PBEsol gives the band of the torsion of CH3 bonded to N (the 3rd highest in wavenumber of 3 such; one mode per cell) at the reacting site after the step SiMe2(NMe2)2 → SiMe2(NMe2)* + NMe2* on bare monoclinic HfO2(-111) (1.3 nm² cell) (remark: such values missed their lab check in r2SCAN+rVV10; the product may have lower forms; less sure, as it couples to atoms that were held) a harmonic frequency ω of 290 cm⁻¹. binary-encounter-Bethe (BEB) theory on G0W0 levels//ωB97X-D3(BJ) predicts that gaseous SnF2Cl (name: chlorodifluorotin) (remark: not checked against measurements) has an electron-impact ionization rate constant (Maxwellian EEDF, T_e = 2 eV) of 9.8e-17 m³/s, an electron-impact ionization rate constant (Maxwellian EEDF, T_e = 3 eV) of 1.1e-15 m³/s, an electron-impact ionization rate constant (Maxwellian EEDF, T_e = 5 eV) of 8.8e-15 m³/s and an electron-impact ionization rate constant (Maxwellian EEDF, T_e = 10 eV) of 5.3e-14 m³/s.